Simulation summary

Formula  Symmetry  Case  Method  Upper frequency limit of the phonon spectrum [THz]  Direction-averaged vST [km s⁻¹]  Orientation-averaged fast shear wave velocity [km s⁻¹]  Angle-averaged longitudinal acoustic (LA) velocity [km s⁻¹]
4H-SiC  P63mc  4H polytype  PBEsol (partly with r2SCAN force constants)  28.5  7.06  7.53  12.2
ZB AsIn  -  -  HSE06 (partly with r2SCAN force constants)  7.27  2.24  2.58  4.29
wurtzite BeO  P63mc  -  DFT-r2SCAN  32.6  7.11  7.50  12.1
wurtzite GaN  P63mc  -  HSE06 (partly with r2SCAN force constants)  22.3  4.11  4.40  7.66
cubic TeZn  F-43m, no. 216  -  PBEsol (partly with r2SCAN force constants)  6.10  1.94  2.28  3.83